Compound; Case; Functional; Remark; Result
wurtzite Al0.67Sc0.33N with Ga on 8.33% of the cation sites; stress-free, one quasi-random Al28Sc16Ga4N48 cell, uniform polarization reversal through the layered hexagonal structure; r2SCAN+rVV10; not checked against measurements; "polarization switching barrier 97.6 meV per formula unit; E_reversed − E_initial (dopants fixed in place) 2.0 meV per formula unit"
wurtzite ZnO with 33.3% Cd on the cation sublattice; stress-free, one quasi-random Zn32Cd16O48 cell, lowest unconstrained path found for polarization reversal in 48 formula units; r2SCAN+rVV10; not checked against measurements; polarization switching barrier 55.8 meV per formula unit